Simulation summary

Zr3Ru4Bi (110) in Im-3m, No. 229 / RPBE (remark: on the ZrRu side of (110), nearest to Ru and Zr) / RPBE activation energy for N2 dissociation from the gas phase: 0.12 eV
ScZr5Ru8Bi2 (110) in P4/mmm, No. 123 / RPBE (remark: on the ZrRu side of (110), nearest to Ru) / RPBE activation energy for N2 dissociation from the gas phase: 0.16 eV
Zr4Tc7Ge6 (110) in Im-3m, No. 229 / RPBE (remark: on the Tc side of (110), with the saddle 0.26 eV below the gas) / RPBE activation energy for N2 dissociation from the gas phase: 0.00 eV